{"formula": "Ba2 Bi1 O5 Zn1", "sg": "#36", "xc": "r²SCAN", "modulus of rigidity (G) [GPa]": 27.9, "Young's modulus E [GPa]": 73.1, "Poisson's ratio σ": 0.31, "calculated density [g cm⁻³]": 6.98, "bulk modulus [GPa]": 56.3, "universal anisotropic index": 3.5}
{"formula": "54R-ZnS", "sg": "R3m", "xc": "HSE", "theoretical band gap [eV]": 3.4, "experiment": "ZnS (phase not stated): band gap 3.8 eV (n-type)"}
{"formula": "Sc4Ge2N", "sg": "I4/mmm", "xc": "r²SCAN", "remark": "metallic, and in good metals electrons carry most of the heat", "Pugh's ratio B/G": 1.66, "longitudinal wave velocity [km s⁻¹]": 6.57, "shear wave velocity [km s⁻¹]": 3.79, "average sound velocity [km s⁻¹]": 4.21, "Debye temp. [K]": 476, "κL,min [W m-1 K-1]": 1.1}
{"formula": "N2 S2 Sr5", "sg": "#12", "xc": "r2SCAN+rVV10", "nearest-neighbour bond length d(Sr–N) [Å]": 2.49, "nearest-neighbour bond length d(Sr–S) [Å]": 2.95}
{"formula": "Mg5 Sn2", "sg": "#72", "xc": "r²SCAN", "electronic density of states N(EF) with SO coupling [per eV per atom]": 0.36}
{"formula": "TlMn3S5", "sg": "P-1", "xc": "r²SCAN", "Tl 6s partial density of states at the Fermi level per eV per Tl atom": 0.011, "Tl 6p partial density of states at the Fermi level per eV per Tl atom": 0.045, "Mn 3d partial density of states at the Fermi level per eV per Mn atom": 0.13, "S 3p partial density of states at the Fermi level per eV per S atom": 0.12}
{"formula": "CaZrP2", "sg": "R-3m", "xc": "r²SCAN", "remark": "metallic, and in good metals electrons carry most of the heat", "electronic thermal conductivity at 300 K from the Wiedemann–Franz law (PBEsol) [W m-1 K-1]": 27, "Pugh's ratio B/G": 1.45, "longitudinal wave velocity [km s⁻¹]": 6.61, "shear wave velocity [km s⁻¹]": 3.97, "average sound velocity [km s⁻¹]": 4.39, "Debye temp. [K]": 471, "κL,min [W m-1 K-1]": 1.1}
{"formula": "Li2PuF6", "sg": "P-31m", "xc": "r2SCAN+U", "V/N [Å^3/atom]": 12}